DFT results

| Formula | Symmetry | Method | Calculated band gap E_g [eV] |
|---|---|---|---|
| orthorhombic LaSbTe₃ | Cmcm | r²SCAN+rVV10 | 0.1 |